Relaxed structures from a DFT study of these cases:
- a Si dangling bond (backed by three Si, a centre of the Pb family) with added F near the interface of HfO2/SiO2 on Si(110)
- a Si dangling bond (backed by three Si, a centre of the Pb family) near the interface of HfO2/SiO2 on Si(110)

They can include metastable forms and reference structures, such as a clean host or a free molecule. Learned potentials proposed many of the starting structures, and made any amorphous part.

A periodic cell (H3Hf34O130Si122, charge -1), relaxed in r2SCAN:
289
Lattice="10.8885 0 0 0 11.549 0 -0.6497 0.8591 35.8661" pbc="T T T"
Si 2.416 5.852 0.176
Si 7.947 6.1 0.249
Si 6.782 3.982 0.318
Si 1.196 7.907 0.32
Si 2.562 9.858 0.267
Si 7.848 9.93 0.301
Si 6.515 0.335 0.516
Si 8.092 2.038 0.514
Si 2.577 2.122 0.461
Si 1.114 3.941 0.538
Si 1.226 0.207 0.564
Si 3.961 5.985 2.064
Si 5.384 7.905 2.064
Si 5.36 4.065 2.243
Si 9.319 5.975 2.224
Si 3.926 9.767 2.218
Si 9.316 9.846 2.221
Si 10.713 7.909 2.269
Si 5.183 0.198 2.387
Si 9.442 2.096 2.408
Si 3.938 2.174 2.363
Si 10.69 4.062 2.438
Si 10.757 0.158 2.45
Si 2.607 5.986 4.091
Si 6.604 7.886 4.114
Si 6.648 0.177 4.226
Si 7.987 2.116 4.246
Si 6.667 4.073 4.203
Si 8.014 6.001 4.181
Si 1.195 7.886 4.188
Si 2.582 9.784 4.179
Si 7.996 9.792 4.179
Si 1.261 0.179 4.288
Si 2.552 2.155 4.257
Si 1.22 4.087 4.289
Si 5.288 0.194 6.136
Si 10.73 0.187 6.144
Si 3.946 2.134 6.145
Si 5.295 4.064 6.117
Si 3.922 5.981 6.08
Si 9.362 5.986 6.118
Si 5.296 7.888 6.076
Si 10.747 7.891 6.133
Si 3.943 9.805 6.116
Si 9.361 9.807 6.119
Si 9.376 2.127 6.164
Si 10.731 4.069 6.203
Si 1.231 0.191 8.02
Si 6.645 4.054 8.05
Si 7.998 5.986 8.031
Si 6.613 7.89 8.019
Si 6.639 0.202 8.059
Si 2.581 2.13 8.064
Si 8.008 2.13 8.094
Si 1.217 4.051 8.129
Si 2.588 5.965 8.056
Si 1.233 7.902 8.052
Si 2.593 9.821 8.057
Si 7.984 9.807 8.05
Si 9.417 5.998 9.903
Si 10.704 11.73 9.864
Si 3.9 2.138 10.018
Si 9.41 2.124 10.008
Si 5.318 4.029 9.999
Si 3.923 5.933 10.026
Si -0.131 7.919 9.964
Si 5.257 7.887 9.95
Si 3.918 9.828 10.029
Si 9.356 9.817 9.969
Si 5.279 11.754 9.979
Si -0.155 4.074 10.063
Si 6.858 4.023 11.811
Si 8.097 5.998 11.803
Si 6.706 7.878 11.785
Si 1.126 11.736 11.752
Si 2.374 2.172 11.851
Si 1.249 7.872 11.877
Si 8.039 9.824 11.939
Si 6.676 11.773 11.863
Si 8.12 2.06 11.983
Si 2.553 5.944 11.987
Si 2.528 9.848 11.971
Si 1.034 4.073 12.125
Si 5.376 4.098 13.537
Si 5.158 0.441 13.617
Si 3.832 2.342 13.604
Si 5.386 8.006 13.683
Si -0.122 11.712 13.707
Si 4.07 6.006 13.805
Si 9.291 6.002 13.811
Si -0.065 7.79 13.789
Si 9.494 9.691 13.841
Si 4.101 9.926 13.751
Si 9.233 1.901 14.117
Si 10.454 3.995 14.156
O 1.245 11.845 14.684
H 5.858 0.712 14.876
H 8.301 6.22 14.905
O 6.355 8.332 14.976
O 3.284 2.779 15.14
O 5.632 3.953 15.214
O 0.847 7.818 15.199
O 3.503 5.478 15.302
O 8.761 9.341 15.292
O 8.248 1.481 15.41
O 3.856 9.718 15.385
O 0.264 4.233 15.67
Si 4.104 4.032 15.849
Si 7.28 9.23 15.938
O 6.846 10.789 16.125
Si 1.252 11.54 16.258
O 0.423 10.16 16.426
Si 7.615 0.588 16.63
Si 0.926 8.628 16.585
Si 3.447 9.92 16.911
O 0.503 1.166 17.015
O 2.694 11.359 16.957
Si -0.123 4.509 17.202
O 2.421 8.687 17.212
O 4.046 3.925 17.444
O 9.412 5.398 17.361
O 7.2 8.494 17.363
O 6.532 1.419 17.535
O -0.045 8.011 17.694
O 8.788 11.657 17.651
O 1.068 5.258 18.012
O 10.415 3.179 18.052
O 4.537 9.931 18.113
Si 0.476 1.938 18.409
O 7.055 5.889 18.649
Si 8.646 5.764 18.715
O 1.937 2.324 19.018
Si 6.514 1.808 19.116
O 8.985 7.338 19.178
Hf 6.855 7.945 19.189
Si 10.486 8.007 19.248
O 7.311 3.172 19.35
Hf 3.654 3.721 19.356
Hf 9.124 11.14 19.503
O -0.106 1.02 19.65
Si 1.255 5.55 19.618
O 4.775 7.912 19.673
Si 4.23 9.49 19.665
O 5.006 2.064 19.759
O 2.841 5.586 19.857
O 7.718 9.63 19.894
O 7.261 0.619 19.983
O 0.588 6.988 20.01
O 10.386 9.451 19.976
O 9.002 4.994 20.097
O 2.734 9.812 20.133
O 0.583 4.369 20.492
O 5.026 4.788 20.508
Hf 7.001 4.559 20.733
O 5.232 10.129 20.76
O 6.705 6.727 21.022
Hf 1.614 1.478 21.082
O 2.999 2.969 21.151
Hf 4.49 6.645 21.427
O 9.04 11.302 21.543
Hf 6.915 10.775 21.62
O 3.179 12.04 21.794
Hf 10.099 4.671 21.933
Hf 4.59 2.117 22
O 3.087 7.972 22.019
O 0.727 11.21 21.998
O 6.393 3.067 22.065
O 9.549 7.451 22.098
Hf 2.493 10.007 22.146
Hf 9.997 9.441 22.238
O 8.076 5.032 22.54
O 7.801 9.219 22.608
O 5.657 12.016 22.636
O 9.451 2.884 22.689
O 1.02 2.172 22.838
O 3.402 5.583 22.807
Hf 7.735 7.135 22.82
O 0.523 5.555 23.003
O 0.949 8.791 22.952
O 5.606 7.417 23.11
Hf 10.142 0.888 23.238
Hf 1.784 6.989 23.461
O 3.754 2.9 23.739
Hf 7.582 2.922 23.754
O 3.786 10.028 23.766
O 8.234 0.986 23.889
O 9.799 10.5 23.899
O 5.975 4.696 24.45
Hf 4.009 4.847 24.552
Hf 4.882 8.502 24.638
O 6.291 10.134 24.628
Hf 4.975 11.686 24.592
O 6.047 1.889 24.791
Hf 1.909 2.302 24.762
O 8.334 6.741 24.757
O 3.333 7.137 24.837
O 0.186 1.156 25.019
O 3.133 0.773 25.269
O 2.076 4.285 25.285
O 0.689 6.816 25.364
Hf 8.28 10.541 25.412
O 7.957 3.531 25.651
Hf 7.148 5.459 26.021
O 5.861 7.094 26.008
O 9.722 9.221 26.005
Hf 9.801 7.342 26.126
O 8.871 12.033 26.487
O 4.519 9.254 26.618
O 5.288 11.822 26.649
Hf 6.434 2.357 26.743
O 3.884 5.432 26.661
Hf 1.741 5.688 26.826
O 1.595 2.051 26.897
O 7.372 9.819 27.064
Hf -0.107 12.073 27.058
O 4.39 2.58 27.18
O 8.576 6.147 27.334
Hf 3.257 0.801 27.429
O 6.219 4.293 27.402
O 1.735 10.847 27.389
Hf 4.464 7.353 27.483
O 0.138 4.664 27.571
O 2.452 7.562 27.621
Hf 5.748 10.211 27.946
O -0.112 7.403 27.98
Hf 1.109 9.048 28.274
Hf 4.392 4.186 28.434
O 6.796 1.703 28.536
O -0.439 1.759 28.491
O 2.452 4.559 28.487
O 10.365 10.45 28.464
Hf 1.03 3.045 28.722
Hf 9.762 5.67 28.99
O 4.895 6.064 29.044
O 5.381 8.503 28.953
O 4.301 11.446 29.022
O 2.629 1.831 29.269
O 7.992 11.306 29.596
O 8.244 4.619 29.73
Si 9.451 10.627 29.805
Si 7.293 1.175 29.968
O 0.182 4.348 30.135
O 1.691 8.974 30.088
O 4.674 3.296 30.313
O 9.099 9.155 30.266
Hf 4.098 1.145 30.615
O 8.339 2.189 30.635
O 9.739 6.757 30.635
Hf 5.342 7.205 30.671
O 6.025 0.913 30.925
O -0.546 11.456 30.858
Si 8.16 3.741 31.08
O 7.212 7.488 31.087
Si 8.765 7.901 31.209
O 3.956 8.395 31.341
Si 2.364 8.472 31.499
O 0.39 2.293 31.591
Si 0.038 3.883 31.706
Si 5.173 4.033 31.729
O 4.796 5.578 31.721
O 6.773 3.898 31.88
O 1.773 7.016 31.885
Si -0.264 0.877 32.108
O 9.378 4.084 32.113
O 3.274 11.746 32.106
O 1.096 4.636 32.66
O 9.036 8.38 32.725
O 1.977 9.486 32.68
O 4.411 3.062 32.804
O 9.259 1.105 32.928
Si 2.259 11.01 33.139
O 0.839 11.766 33.06
Si 1.264 6.184 33.172
O -0.213 6.611 33.632
Si 9.581 7.704 34.076
Si 4.358 3.034 34.449
O 2.257 6.402 34.449
Si 8.946 1.109 34.515
O 2.726 10.969 34.691
O 8.155 2.47 34.926
O 2.81 3.052 34.917
O 5.127 4.389 34.918
O 8.405 6.949 34.871
O 8.149 11.295 34.879
O 5.04 1.667 34.993
O -0.583 8.845 34.966
O -0.508 1.188 35.218
H -0.483 4.633 35.264
Si 5.872 8.83 35.843

A periodic cell (H3Hf34O130Si122, charge +1), relaxed in r2SCAN:
289
Lattice="10.8885 0 0 0 11.549 0 -0.6497 0.8591 35.8661" pbc="T T T"
Si 2.397 5.851 0.138
Si 8.037 5.944 0.238
Si 2.543 9.862 0.221
Si 6.732 3.939 0.338
Si 1.176 7.909 0.295
Si 7.91 10.089 0.335
Si 2.583 2.137 0.445
Si 1.23 0.229 0.536
Si 6.47 0.405 0.513
Si 8.106 2.05 0.493
Si 1.098 3.941 0.508
Si 6.924 7.976 0.562
Si 3.909 5.947 2.065
Si 5.274 7.903 2.219
Si 3.868 9.816 2.212
Si 5.348 4.069 2.273
Si 9.336 5.994 2.29
Si 10.737 7.912 2.271
Si 9.338 9.837 2.302
Si 5.174 0.205 2.401
Si 10.77 0.174 2.434
Si 9.426 2.094 2.405
Si 3.921 2.183 2.357
Si 10.691 4.045 2.419
Si 2.586 5.987 4.11
Si 6.628 0.191 4.245
Si 6.652 4.067 4.226
Si 7.998 5.989 4.216
Si 1.185 7.893 4.214
Si 6.623 7.894 4.207
Si 2.564 9.794 4.2
Si 7.985 9.812 4.226
Si 1.238 0.184 4.303
Si 7.982 2.118 4.253
Si 2.533 2.158 4.251
Si 1.192 4.098 4.296
Si 5.277 4.064 6.136
Si 3.901 5.977 6.098
Si 9.355 5.992 6.148
Si 5.259 7.894 6.12
Si 3.921 9.821 6.138
Si 5.268 0.203 6.154
Si 10.717 0.198 6.163
Si 3.918 2.142 6.153
Si 9.36 2.133 6.178
Si 10.718 4.069 6.217
Si 10.734 7.897 6.153
Si 9.355 9.817 6.159
Si 1.218 0.2 8.038
Si 6.603 7.895 8.045
Si 6.62 0.213 8.077
Si 2.566 2.136 8.077
Si 7.994 2.136 8.109
Si 1.201 4.055 8.145
Si 6.629 4.056 8.065
Si 2.568 5.968 8.072
Si 7.98 5.989 8.051
Si 1.219 7.909 8.071
Si 2.573 9.829 8.078
Si 7.963 9.816 8.074
Si 9.405 6.004 9.918
Si 10.685 11.736 9.874
Si 3.885 2.146 10.03
Si 9.394 2.131 10.022
Si 5.302 4.035 10.012
Si 3.907 5.938 10.039
Si -0.149 7.926 9.978
Si 5.236 7.893 9.965
Si 3.902 9.835 10.046
Si 9.339 9.825 9.989
Si 5.261 11.761 9.997
Si -0.171 4.079 10.077
Si 6.847 4.029 11.816
Si 8.083 6.003 11.815
Si 6.696 7.883 11.787
Si 1.111 11.74 11.757
Si 2.351 2.178 11.851
Si 1.235 7.878 11.885
Si 6.662 11.779 11.878
Si 8.105 2.066 11.994
Si 2.535 5.949 11.994
Si 8.025 9.83 11.958
Si 2.512 9.854 11.985
Si 1.016 4.08 12.137
Si 5.356 4.105 13.535
Si 5.138 0.451 13.628
Si 3.812 2.351 13.602
Si 5.375 8.012 13.686
Si -0.133 11.722 13.714
Si 4.058 6.017 13.811
Si 9.274 6.007 13.824
Si -0.075 7.789 13.802
Si 4.095 9.932 13.764
Si 9.493 9.696 13.858
Si 9.22 1.906 14.131
Si 10.437 4.002 14.171
O 1.243 11.867 14.668
H 5.841 0.737 14.881
H 8.274 6.227 14.906
O 6.368 8.333 14.951
O 3.26 2.793 15.125
O 5.613 3.955 15.201
O 0.85 7.805 15.192
O 3.49 5.484 15.296
O 8.759 9.337 15.296
O 8.23 1.482 15.402
O 3.861 9.703 15.387
O 0.265 4.24 15.662
Si 4.087 4.037 15.852
Si 7.272 9.231 15.941
O 6.836 10.791 16.094
Si 1.254 11.544 16.245
O 0.432 10.156 16.376
Si 7.606 0.581 16.63
Si 0.925 8.626 16.579
Si 3.445 9.919 16.916
O 2.699 11.361 16.933
O 0.494 1.159 17.003
Si -0.12 4.513 17.204
O 2.416 8.688 17.207
O 9.414 5.4 17.349
O 4.034 3.923 17.437
O 7.183 8.492 17.354
O 6.521 1.412 17.524
O 8.783 11.643 17.633
O -0.06 8.026 17.68
O 10.417 3.177 18.037
O 1.076 5.263 18.001
O 4.535 9.935 18.11
Si 0.472 1.932 18.4
O 7.054 5.885 18.632
Si 8.644 5.76 18.705
O 1.933 2.312 19.005
Si 6.509 1.802 19.109
O 8.983 7.333 19.167
Hf 6.851 7.934 19.189
Si 10.479 8.009 19.239
O 7.308 3.164 19.336
Hf 3.647 3.719 19.358
Hf 9.116 11.136 19.497
O -0.115 1.013 19.636
Si 1.259 5.558 19.61
O 5 2.058 19.748
O 4.772 7.906 19.661
Si 4.228 9.484 19.663
O 2.846 5.591 19.85
O 7.712 9.623 19.884
O 7.254 0.61 19.97
O 0.595 6.998 19.991
O 10.379 9.452 19.966
O 9.001 4.985 20.084
O 2.729 9.803 20.122
O 0.586 4.377 20.477
O 5.026 4.775 20.501
Hf 7.003 4.548 20.724
O 5.227 10.118 20.762
O 6.706 6.718 21.008
Hf 1.613 1.462 21.067
O 2.993 2.96 21.14
Hf 4.487 6.636 21.411
O 9.035 11.295 21.534
Hf 6.914 10.762 21.613
O 3.18 12.031 21.784
Hf 10.101 4.66 21.923
Hf 4.593 2.106 21.976
O 3.089 7.964 22.016
O 0.724 11.201 21.986
O 6.395 3.057 22.055
O 9.549 7.443 22.083
Hf 2.489 9.997 22.136
Hf 9.996 9.431 22.229
O 8.08 5.024 22.529
O 7.799 9.208 22.599
O 5.661 12.013 22.625
O 9.447 2.871 22.678
O 1.015 2.166 22.819
O 3.401 5.573 22.793
Hf 7.739 7.123 22.81
O 0.947 8.782 22.943
O 0.521 5.548 22.997
O 5.607 7.397 23.097
Hf 10.139 0.879 23.223
Hf 1.784 6.98 23.451
O 3.761 2.888 23.721
Hf 7.584 2.91 23.744
O 3.787 10.022 23.752
O 8.234 0.972 23.888
O 9.796 10.49 23.891
O 5.987 4.684 24.439
Hf 4.02 4.829 24.525
Hf 4.88 8.492 24.609
O 6.29 10.128 24.62
Hf 4.971 11.68 24.569
Hf 1.907 2.296 24.73
O 6.054 1.878 24.796
O 8.342 6.737 24.753
O 3.332 7.122 24.835
O 0.187 1.149 25.005
O 3.128 0.77 25.249
O 2.081 4.277 25.262
O 0.683 6.815 25.363
Hf 8.28 10.547 25.398
O 7.968 3.52 25.642
Hf 7.157 5.447 26.006
O 5.87 7.084 25.992
O 9.725 9.233 26.009
Hf 9.797 7.351 26.122
O 8.867 12.039 26.484
O 3.897 5.41 26.64
O 4.51 9.235 26.59
O 5.265 11.805 26.63
Hf 6.463 2.34 26.736
Hf 1.752 5.677 26.79
O 1.6 2.051 26.876
Hf -0.11 12.069 27.04
O 7.375 9.831 27.066
O 4.41 2.561 27.177
O 8.58 6.144 27.333
Hf 3.255 0.795 27.396
O 6.241 4.272 27.4
Hf 4.461 7.337 27.446
O 1.741 10.838 27.365
O 0.14 4.67 27.56
O 2.447 7.545 27.599
Hf 5.729 10.204 27.904
O -0.128 7.42 27.993
Hf 1.126 9.043 28.25
Hf 4.398 4.179 28.399
O 6.814 1.628 28.52
O -0.426 1.75 28.486
O 2.459 4.561 28.467
O -0.5 10.453 28.463
Hf 1.041 3.044 28.681
O 5.349 8.503 28.933
Hf 9.776 5.675 28.966
O 4.906 6.057 29.018
O 4.295 11.434 29.01
O 2.636 1.837 29.256
O 8.257 4.627 29.729
O 8.043 11.287 29.672
Si 9.511 10.631 29.82
Si 7.311 1.154 29.969
O 0.196 4.327 30.128
O 1.749 8.981 30.065
O 4.696 3.292 30.295
O 9.219 9.156 30.315
Hf 4.107 1.138 30.571
O 8.346 2.189 30.63
Hf 5.361 7.219 30.615
O 9.758 6.725 30.66
O 6.032 0.913 30.923
O -0.459 11.457 30.863
O 7.229 7.525 31.031
Si 8.176 3.741 31.068
Si 8.79 7.887 31.186
O 4.002 8.399 31.38
Si 2.407 8.486 31.472
O 0.435 2.298 31.649
Si 0.055 3.883 31.694
Si 5.197 4.047 31.687
O 4.828 5.593 31.703
O 6.792 3.897 31.886
O 1.808 7.03 31.873
Si -0.216 0.877 32.111
O 9.395 4.071 32.116
O 3.282 11.772 32.111
O 1.107 4.648 32.659
O 8.989 8.335 32.738
O 1.992 9.489 32.666
O 4.419 3.102 32.791
O 9.278 1.088 32.909
Si 1.306 6.19 33.141
Si 2.276 11.012 33.117
O 0.847 11.762 33.123
O -0.15 6.639 33.664
Si 9.594 7.684 34.055
Si 4.337 3.06 34.408
O 2.293 6.403 34.444
Si 8.967 1.164 34.475
O 2.763 10.928 34.686
O 8.118 2.49 34.89
O 2.796 3.067 34.9
O 5.095 4.408 34.938
O 8.441 6.867 34.864
O 8.201 11.335 34.912
O 5.019 1.695 34.988
O 10.234 8.839 34.998
O -0.516 1.301 35.221
H -0.499 4.612 35.24

A periodic cell (H3Hf34O130Si122, charge +1), relaxed in HSE06:
289
Lattice="10.8885 0 0 0 11.549 0 -0.6497 0.8591 35.8661" pbc="T T T"
Si 2.392 5.855 0.164
Si 2.547 9.861 0.232
Si 8.046 5.939 0.281
Si 1.171 7.912 0.315
Si 6.737 3.94 0.374
Si 7.91 10.11 0.351
Si 6.47 0.423 0.53
Si 2.586 2.142 0.468
Si 8.117 2.053 0.516
Si 1.102 3.944 0.538
Si 1.238 0.227 0.556
Si 6.953 7.982 0.629
Si 3.909 5.945 2.084
Si 3.87 9.819 2.223
Si 5.346 4.067 2.298
Si 9.343 5.997 2.32
Si 5.266 7.904 2.253
Si 10.736 7.918 2.29
Si 9.334 9.839 2.316
Si 5.175 0.209 2.417
Si 10.773 0.176 2.45
Si 9.431 2.096 2.428
Si 3.92 2.183 2.38
Si 10.694 4.047 2.445
Si 2.586 5.989 4.124
Si 6.654 4.067 4.243
Si 7.998 5.99 4.235
Si 1.188 7.894 4.225
Si 6.627 7.895 4.224
Si 2.566 9.795 4.209
Si 7.985 9.815 4.239
Si 1.239 0.183 4.316
Si 6.631 0.192 4.255
Si 7.982 2.119 4.268
Si 2.531 2.158 4.269
Si 1.195 4.097 4.315
Si 5.276 4.062 6.145
Si 3.903 5.976 6.105
Si 5.258 7.893 6.131
Si 3.925 9.82 6.141
Si 5.269 0.203 6.158
Si 10.716 0.197 6.17
Si 3.921 2.14 6.161
Si 9.361 2.132 6.186
Si 10.717 4.069 6.229
Si 9.357 5.99 6.158
Si 10.734 7.896 6.16
Si 9.357 9.815 6.165
Si 1.22 0.198 8.037
Si 6.605 7.892 8.048
Si 6.623 0.21 8.073
Si 2.566 2.134 8.08
Si 7.993 2.133 8.111
Si 1.202 4.051 8.149
Si 6.63 4.053 8.068
Si 2.568 5.965 8.074
Si 7.978 5.985 8.053
Si 1.222 7.906 8.07
Si 2.573 9.826 8.075
Si 7.964 9.814 8.074
Si 9.409 6 9.909
Si 10.688 11.733 9.87
Si 3.885 2.141 10.027
Si 9.397 2.126 10.018
Si 5.299 4.03 10.007
Si 3.907 5.933 10.036
Si -0.147 7.922 9.971
Si 5.234 7.889 9.962
Si 3.901 9.831 10.037
Si 9.345 9.821 9.979
Si 5.257 11.757 9.983
Si -0.171 4.075 10.075
Si 2.356 2.174 11.848
Si 6.85 4.023 11.799
Si 8.079 5.999 11.796
Si 6.698 7.88 11.778
Si 1.113 11.737 11.752
Si 1.235 7.87 11.875
Si 8.024 9.826 11.937
Si 6.66 11.771 11.853
Si 8.098 2.058 11.979
Si 2.534 5.942 11.987
Si 2.508 9.848 11.968
Si 1.018 4.074 12.129
Si 5.363 4.105 13.519
Si 5.141 0.438 13.6
Si 3.829 2.348 13.59
Si 5.375 8.01 13.675
Si 4.09 9.924 13.739
Si -0.143 11.717 13.698
Si 4.066 6.01 13.794
Si 9.269 5.997 13.799
Si -0.088 7.781 13.781
Si 9.484 9.69 13.836
Si 9.21 1.899 14.11
Si 10.427 3.993 14.148
O 1.223 11.87 14.656
H 5.865 0.691 14.846
H 8.273 6.211 14.884
O 6.351 8.34 14.947
O 3.285 2.792 15.111
O 5.626 3.96 15.181
O 0.823 7.789 15.176
O 3.506 5.479 15.278
O 8.741 9.333 15.265
O 8.234 1.478 15.389
O 3.847 9.698 15.358
O 0.235 4.23 15.644
Si 4.104 4.037 15.836
Si 7.266 9.234 15.929
O 6.845 10.795 16.093
Si 1.246 11.531 16.226
O 0.427 10.143 16.342
Si 7.615 0.584 16.623
Si 0.912 8.616 16.554
Si 3.433 9.901 16.886
O 2.69 11.342 16.908
O 0.5 1.136 17.005
Si -0.141 4.497 17.186
O 2.406 8.671 17.17
O 9.391 5.375 17.342
O 7.181 8.496 17.342
O 4.046 3.92 17.42
O 6.535 1.417 17.518
O 8.789 11.647 17.625
O -0.065 8.033 17.668
O 10.417 3.158 18.016
O 1.047 5.254 17.98
O 4.512 9.914 18.086
Si 0.477 1.923 18.39
O 7.049 5.889 18.63
Si 8.637 5.752 18.699
O 1.933 2.309 18.996
Si 6.519 1.805 19.101
O 8.981 7.327 19.148
Hf 6.854 7.937 19.175
Si 10.477 8.004 19.224
O 7.306 3.17 19.332
Hf 3.651 3.717 19.339
Hf 9.122 11.135 19.485
O -0.107 1.012 19.629
Si 1.243 5.545 19.585
Si 4.227 9.485 19.646
O 5.012 2.058 19.741
O 4.776 7.911 19.659
O 2.828 5.57 19.814
O 7.721 9.625 19.871
O 7.268 0.616 19.958
O 0.588 6.988 19.968
O 10.376 9.442 19.956
O 8.991 4.986 20.079
O 2.738 9.803 20.125
O 0.569 4.376 20.463
O 5.016 4.783 20.495
Hf 6.993 4.553 20.717
O 5.241 10.131 20.718
O 6.7 6.723 21.002
Hf 1.614 1.456 21.058
O 3 2.945 21.117
Hf 4.489 6.645 21.409
O 9.037 11.29 21.522
Hf 6.918 10.764 21.591
O 3.175 12.029 21.789
Hf 10.095 4.659 21.917
Hf 4.593 2.1 21.964
O 3.094 7.969 22.021
O 0.723 11.199 21.978
O 6.391 3.062 22.054
O 9.545 7.453 22.091
Hf 2.486 9.996 22.135
Hf 9.994 9.435 22.224
O 8.076 5.031 22.511
O 7.791 9.212 22.587
O 5.661 12.008 22.619
O 9.444 2.88 22.694
O 1.011 2.158 22.808
O 3.398 5.579 22.782
Hf 7.736 7.124 22.802
O 0.949 8.782 22.935
O 0.516 5.553 22.98
O 5.607 7.391 23.094
Hf 10.137 0.879 23.227
Hf 1.781 6.977 23.442
O 3.759 2.891 23.706
Hf 7.575 2.9 23.745
O 3.785 10.017 23.753
O 8.232 0.973 23.879
O 9.794 10.493 23.885
O 5.98 4.679 24.446
Hf 4.015 4.835 24.514
Hf 4.877 8.486 24.607
O 6.279 10.12 24.626
Hf 4.965 11.673 24.563
Hf 1.909 2.297 24.717
O 8.333 6.717 24.747
O 6.054 1.865 24.803
O 3.332 7.105 24.829
O 0.198 1.153 24.999
O 3.128 0.778 25.244
O 2.091 4.276 25.255
O 0.687 6.803 25.357
Hf 8.276 10.536 25.399
O 7.95 3.514 25.643
Hf 7.148 5.44 26.003
O 5.864 7.08 25.991
O 9.687 9.2 25.989
Hf 9.795 7.326 26.11
O 8.898 12.019 26.466
O 3.898 5.405 26.644
O 4.498 9.219 26.581
O 5.237 11.798 26.626
Hf 6.451 2.339 26.74
Hf 1.758 5.674 26.786
O 1.603 2.053 26.872
Hf -0.097 12.071 27.037
O 7.361 9.863 27.078
O 4.416 2.555 27.208
O 8.585 6.131 27.323
Hf 3.248 0.8 27.393
O 6.237 4.267 27.405
Hf 4.455 7.331 27.444
O 1.735 10.833 27.363
O 0.146 4.682 27.568
O 2.441 7.537 27.598
Hf 5.704 10.205 27.894
O -0.135 7.426 27.984
Hf 1.123 9.039 28.258
Hf 4.401 4.187 28.409
O 6.841 1.6 28.504
O -0.417 1.758 28.474
O 2.461 4.558 28.463
O -0.486 10.458 28.484
Hf 1.042 3.051 28.678
O 5.326 8.506 28.927
Hf 9.774 5.682 28.967
O 4.906 6.064 29.021
O 4.283 11.433 29.005
O 2.632 1.837 29.258
O 8.259 4.633 29.733
O 8.075 11.294 29.706
Si 9.545 10.655 29.851
Si 7.322 1.152 29.964
O 0.195 4.333 30.132
O 1.761 8.964 30.066
O 4.685 3.296 30.317
O 9.28 9.194 30.392
Hf 4.106 1.137 30.565
O 8.335 2.2 30.634
O 9.733 6.743 30.649
Hf 5.365 7.236 30.612
O 6.03 0.91 30.898
O -0.422 11.501 30.873
O 7.227 7.591 31.011
Si 8.175 3.75 31.068
Si 8.79 7.91 31.201
O 4.002 8.396 31.394
Si 2.409 8.496 31.482
O 0.441 2.325 31.68
Si 0.053 3.904 31.7
Si 5.2 4.059 31.699
O 4.849 5.606 31.699
O 6.793 3.906 31.885
O 1.798 7.057 31.912
Si -0.198 0.902 32.134
O 9.392 4.084 32.113
O 3.3 11.794 32.128
O 1.099 4.673 32.665
O 2.002 9.521 32.654
O 4.429 3.139 32.822
O 8.966 8.306 32.769
O 9.294 1.094 32.932
Si 2.292 11.032 33.126
O 0.87 11.79 33.139
Si 1.299 6.205 33.17
O -0.156 6.638 33.703
Si 9.585 7.678 34.084
Si 4.344 3.085 34.435
Si 8.973 1.164 34.495
O 2.284 6.412 34.472
O 2.764 10.921 34.698
O 8.137 2.492 34.921
O 2.808 3.086 34.933
O 8.434 6.871 34.901
O 8.19 11.342 34.922
O 5.026 1.719 35.01
O 5.102 4.426 34.974
O 10.23 8.835 35.019
O -0.515 1.277 35.248
H -0.495 4.62 35.27
